## Ba2EuGe2 in P43212
PBE+U results
lattice parameter a: 6.294 Å
lattice parameter c: 16.76 Å

## Na4SnO4 in P-1, +2% uniaxial strain along [001]
GGA-PBE results
energy difference ΔE with respect to the unstrained lattice: 1.000 meV atom⁻¹
uniaxial stress (tension positive): 1.069 GPa

## Pb2HfSnSe6 in P4/mmm, under 2.5 GPa pressure
GGA-PBE results
density of electronic states g(E) within roughly 0.2 eV on either side of the Fermi level: 0.445 states/eV per atom

## TiTaCo6 in P4/mmm, under uniaxial strain of +3.6% in the [100] direction, other dimensions fixed
SCAN results
density of electronic states g(E) within roughly 0.2 eV on either side of the Fermi level: 0.717 states/eV per atom